DFT results

Zn on Sn's site next to a vacancy of O in rutile SnO2 (P42/mnm) (charge +1, spin 1/2, about Cs symmetry, nucleus: O with 2 Sn at 2.15 to 2.17 Å and 1 Zn at 2.30 Å, with the most spin) was studied in hybrid DFT (HSE06), where its net p spin on the atom (in its PAW sphere) equals 0.729 electrons.